Computed values

Co2HfSi2 (I4/mmm), Li_Hf, 1 out of 5
functional: rMS-RPBEl
remark: doubtful: it includes the strain energy of another functional's geometry
energy of substitution: 2.25 eV